r2SCAN+rVV10 predicts that Cs₃La₂SmS₆ (space group #12) has a Sm–S nearest-neighbor distance of 2.84 Å, a La–S nearest-neighbor distance of 2.91 Å and a Cs–S nearest-neighbor distance of 3.49 Å.

HSE06 gives CaMnF4 (space group I4/mcm) a computed smallest direct band-gap energy Eg,dir of 5.79 eV.